Task: estimate the r2SCAN+U result for Ti2WO6 in P21/c.
Answer: average volume per atom 10.9 A^3/atom

Q: What does HSE06 hybrid DFT give for thallium bismuth ditelluride in R-3m, no. 166 (carriers: electrons)?
A: The minimum vertical separation between the two lowest conduction bands near the CBM (HSE06, up to 5 eV) is 1.27 eV.

Q: What does r2SCAN+rVV10 give for Mn6As2Te3 in Cmme, no. 67?
A: The shear modulus G is 20 GPa and the elastic modulus (E) is 49 GPa.

Q: What does r2SCAN meta-GGA give for Be2Sc2CO3 in P21?
A: The average volume per atom is 9.8 A^3/atom.

Task: estimate the r2SCAN meta-GGA result for Fe2Mg3H14 in P-4, no. 81.
Answer: E_f -0.16 eV/atom

Task: estimate the r2SCAN+U+rVV10 result for dititanium trioxide in C2/c, no. 15.
Answer: E_f -3.15 eV/atom
Experiment gives Ti2O3 (II) a formation enthalpy of -367 kcal/mol (298 K).

Task: estimate the r2SCAN meta-GGA result for Ga2CdSb2Te in Imm2, no. 44.
Answer: magnetic moment per atom 0.00 μB/atom

Q: What does r2SCAN meta-GGA give for HfSi2N4 in Pnma, no. 62?
A: The average volume per atom is 10.8 A^3/atom.

Q: What does r2SCAN meta-GGA give for the (103) surface plane of Fe8Nb3Zr in P-4m2, no. 115?
A: The γ_surf is 2.61 J/m².

Q: What does r2SCAN meta-GGA give for MgInN in I-4m2?
A: The average volume per atom is 17.2 A^3/atom.

Q: What does r2SCAN+rVV10 give for VSbP in Pmm2, no. 25?
A: The E_f is -0.57 eV/atom.

Task: estimate the r2SCAN meta-GGA result for the (210) surface plane of dihafnium silicide in Pnma, no. 62.
Answer: γ_surf 1.86 J/m²

Task: estimate the r2SCAN+U result for CoMgCuO3 in Cm, no. 8.
Answer: volumetric mass density 5.58 g/cm^3 and energy relative to the most stable decomposition products 45 meV/atom

Q: What does r2SCAN meta-GGA give for Ag7Ti in Fm-3m, no. 225?
A: The volumetric mass density is 9.52 g/cm^3, the energy relative to the most stable decomposition products is 133 meV/atom, the cohesive energy Ec is 2.98 eV/atom and the density of states at the Fermi energy is 0.44 per eV per atom.

Task: estimate the r2SCAN+U result for Ni2O5P in I4_1/amd, no. 141 (remark: not an altermagnet).
Answer: maximum spin polarization of the current over all directions 0.00 %, maximum altermagnetic spin splitting 0.00 eV and mean altermagnetic band splitting 0.000 eV

Q: What does r2SCAN+U+rVV10 give for VI3 in P42/m?
A: The computed minimum direct band gap is 0.66 eV.

Task: estimate the r2SCAN meta-GGA result for RuCa3O5 in P2_12_12_1, no. 19.
Answer: E_f -2.47 eV/atom

Task: estimate the r2SCAN+rVV10 result for OsPdS3 in P2_1/c, no. 14.
Answer: average volume per atom 16.2 A^3/atom

Task: estimate the r2SCAN meta-GGA result for Cu2MgCdO4 in C2/m.
Answer: volumetric mass density 6.28 g/cm^3, energy relative to the most stable decomposition products 79 meV/atom and cohesive energy Ec 4.11 eV/atom

Q: What does r2SCAN+rVV10 give for V3As2Se3 in C2/m, no. 12?
A: The volumetric mass density is 6.39 g/cm^3, the energy relative to the most stable decomposition products is 103 meV/atom, the cohesive energy Ec is 4.35 eV/atom and the density of states at the Fermi energy is 0.16 per eV per atom.

Q: What does r2SCAN meta-GGA give for MoCaBa2O6 in Fm-3m, no. 225?
A: The E_f is -2.95 eV/atom.

Task: estimate the r2SCAN meta-GGA result for yttrium manganate in P6_3cm, no. 185.
Answer: volumetric mass density 5.16 g/cm^3, energy relative to the most stable decomposition products -28 meV/atom and cohesive energy Ec 6.21 eV/atom
In the lab, it shows a density of 5.14 g/cm³ (hexagonal, single crystal).

Task: estimate the r2SCAN+rVV10 result for MnNiS2 in P6_3/mmc, no. 194.
Answer: average volume per atom 15.3 A^3/atom

Task: estimate the r2SCAN+rVV10 result for MoNbGaO7 in Pna2_1, no. 33.
Answer: average volume per atom 11.3 A^3/atom